First-principles data

HSE06 on r2SCAN+rVV10 geometries run on free-standing ZrO₂ slab (parent phase: monoclinic P21/c, orientation: (100), cation layers: 6), 4 H₂O(ads) per side per cell, cell area 28 Å² (remark: not checked against measurements; some molecules are loosely bound and turn easily; sensitive to the arrangement of H; the k-mesh can miss a band edge) finished: electron affinity (from the bulk band edge, face with the higher vacuum level) = 3.36 eV, electron affinity (from the bulk band edge, face with the lower vacuum level) = 3.27 eV
one-shot HSE06 on r2SCAN+rVV10 orbitals and geometries run on slab model of the orthorhombic Pca21 HfO₂ (111) surface (free-standing, 3 cation layers), polar c axis, coverage of 4 H₂O per 45 Å² on each face (remark: not checked against measurements; some molecules are loosely bound and turn easily; sensitive to the arrangement of H; the k-mesh can miss a band edge) finished: electron affinity (from the bulk band edge, polarization's positive face) = 0.04 eV, electron affinity (from the bulk band edge, polarization's negative face) = 2.50 eV
HSE06 on r2SCAN+rVV10 geometries run on a free-standing (100) film of 6 cation layers cut from monoclinic (P21/c) Hf0.5Zr0.5O2, Hf and Zr in alternate planes, with 1 × (O replaced by 2 Cl) on each face per 27 Å² cell (remark: not checked against measurements; the k-mesh can miss a band edge) finished: electron affinity (from the bulk band edge, mean of both faces) = 4.42 eV